First-principles data

Crystal  Space group  Functional  Mean Bader effective charge QB of Hf [e]  Mean Bader effective charge QB of Nb [e]  Mean Bader effective charge QB of Al [e]  Mean Bader effective charge QB of C [e]
AlNb2HfC2  P63/mmc, hexagonal  DFT (r2SCAN)  1.94  1.10  -0.27  -1.94